Computed values

optB88-vdW//rev-vdW-DF2 predicts that the reaction Ru(Me-amd)2(CO)2* → Ru(Me-amd)2(CO)* + CO* on Ru(10-15) precovered with 1.8 Me-amd per nm² (1.69 nm² cell, Me-amd: N,N'-dimethylacetamidinate) (remark: the same calculation in rev-vdW-DF2 missed its lab check on clean surfaces' barriers; it binds differently on the clean surface) has a ΔETS relative to the clean surface (gas-phase reference for both) of 1.56 eV.

r2SCAN+rVV10//rev-vdW-DF2 predicts that CH3CH(CH3)OH(ad) → CH3CH(CH3)O(ad) + H(ad) on EtCp/Ir(111) (EtCp precoverage 1.9 × 10¹⁴ cm⁻²) (slab cell with a surface area of 1.61 nm²) (remark: the same calculation in rev-vdW-DF2 missed its lab check on clean surfaces' barriers; it binds differently on the clean surface; the clean surface's cell may differ in width) has a ΔETS relative to the clean surface (gas-phase reference for both) of 0.02 eV.

optB88-vdW//rev-vdW-DF2 gives the reaction Rh(CH2CHCHCH2)(Cp)* + O* → Rh(Cp)* + CH2CHCHCH2O* on Rh(211) precovered with 7.9 O per nm² (slab cell with a surface area of 1.78 nm²) (remark: the same calculation in rev-vdW-DF2 missed its lab check on clean surfaces' barriers; the layer rearranges into a higher form than its reference, and a lower one may exist; the clean surface's value is doubtful; the clean surface's cell may differ in width) a ΔETS relative to the clean surface (gas-phase reference for both) of 3.04 eV.

optB88-vdW//rev-vdW-DF2 gives the reaction MoCp(CO)2(NO)* → MoCp(CO)2* + NO* on Mo(321) precovered with 1.8 (Cp) per nm² (slab cell with a surface area of 1.67 nm²) (remark: the same calculation in rev-vdW-DF2 missed its lab check on clean surfaces' barriers; the saddle has no imaginary mode on a rigid slab; the clean surface's value is doubtful) a ΔETS relative to the clean surface (gas-phase reference for both) of 1.01 eV.